Simulation summary

When the ligand transfer F* + B(CH3)3 → CH3* + BF(CH3)2, which hands CH3 to a top Si atom (originally bonded to 3 O and 1 F) on amorphous SiO2 with 4.1 F per nm² (1.45 nm² cell) is calculated with r2SCAN+rVV10 (remark: not checked against measurements; one patch of a glass that a learned potential made; the surface is metastable, as it has a lower form), the adsorption energy before reaction (negative if bound) is -0.47 eV, the reaction energy (from the separated reactants to the separated products) is -0.17 eV, the reaction energy (from the separated reactants to the adsorbed products, before desorption) is -0.65 eV and the desorption energy of the gaseous product is 0.48 eV. We ran r2SCAN+rVV10 on the reaction Si2H6(g) + Cl* → SiH3* + SiH3Cl(g) (exchange with a surface group; the two bonds swap partners) at a surface Ge atom on Ge(001)-(2×1)-Cl surface (surface cell area 2.56 nm²) (remark: not checked against measurements) and found that its adsorption energy before reaction (negative if bound) is -0.23 eV, its reaction energy (from the separated reactants to the separated products) is -0.75 eV, its reaction energy (from the separated reactants to the adsorbed products, before desorption) is -0.88 eV and its desorption energy of the gaseous product is 0.13 eV. When the reaction NH3(g) → NH2* + H* (dissociative adsorption) at two top atoms that face each other across a trough (bare Si and bare Si) on otherwise H-covered Si(110) (1.25 nm² cell) is calculated with HSE06-D3(BJ)//r2SCAN+rVV10 (remark: not checked against measurements), the adsorption energy before reaction (negative if bound) is -1.69 eV and the reaction energy (from the separated reactants to the product) is -2.46 eV. We ran r2SCAN+rVV10 on the ligand transfer F* + In(CH3)3 → CH3* + InF(CH3)2, which hands CH3 to a top Si atom (originally bonded to 3 N and 1 F) on β-Si3N4(0001) at a coverage of 6.0 F nm⁻² plus 6.0 NH nm⁻² (surface unit cell of 1.50 nm²) (remark: not checked against measurements) and found that its adsorption energy before reaction (negative if bound) is -0.58 eV, its reaction energy (from the separated reactants to the separated products) is 0.41 eV, its reaction energy (from the separated reactants to the adsorbed products, before desorption) is -0.42 eV and its desorption energy of the gaseous product is 0.83 eV. We ran rev-vdW-DF2//r2SCAN+rVV10 on the reaction O-H* + Ta(NMe2)5 → O-Ta(NMe2)4* + HNMe2 (first ligand exchange) on α-Al2O3(0001) after chlorination, bearing 5.1 terminal Cl and 5.1 bridging OH per nm² (surface cell area 1.37 nm²) (remark: not checked against measurements) and found that its adsorption energy before reaction (negative if bound) is -0.46 eV and its reaction energy (from the separated reactants to the separated products, at the best site found) is 0.53 eV. We ran rev-vdW-DF2//r2SCAN+rVV10 on the reaction In(CH3)3(g) → In(CH3)2* + CH3* (dissociative adsorption; In(CH3)2 goes to the N atom and CH3 to the In atom) at two top atoms that face each other across a trough (bare In and bare N) on clean InN (10-10) facet (surface cell area 1.61 nm²) (remark: not checked against measurements) and found that its adsorption energy before reaction (negative if bound) is -1.62 eV and its reaction energy (from the separated reactants to the product) is -1.90 eV.